We ran BLYP on MnPd₄Pt (space group C2/m) (remark: not the ground state; doubtful: it includes the strain energy of another functional's geometry) and found that its energy of mixing from MnPt5 and MnPd5 in the C2/m structure is -15.89 meV/atom.
We ran DFT-PBEsol on NaFeH₃ (space group P6₃/mmc) (remark: without LO-TO splitting) and found that its top optical phonon is 1423 cm⁻¹.
When Ti_Nb in Mg₃Nb₆O₁₁ (space group P-3m1) (1 in 12) is calculated with DFT-HSE06, the computed widest gap near the Fermi level is 0.683 eV and the computed gap between filled and empty levels is 0.000 eV.
When I_Se in Hg₂Zn₂S₃Se (space group Cm) (1 in 4) is calculated with DFT-HSE06, the substitution energy is 1.37 eV.
When the (10-10) surface plane of Zr₆CuAs₂ (space group P-62m) (6.4 Å film) is calculated with optPBE-vdW, the computed band gap is 0.00 eV.
We ran DFT-r2SCAN on Pt₆In₈Si (space group R-3) and found that its bulk modulus is 129 GPa.
When the (11-20) surface of Pb2CGe (space group R3m) (4.0 Å film) is calculated with PBEsol+D3(BJ) (remark: doubtful: it includes the strain energy of another functional's geometry), the surface energy is 0.68 J/m².
When NbPb₂ (space group Fddd) is calculated with SG4, the density of states within about 0.4 eV of the Fermi level is 0.561 states/eV per atom.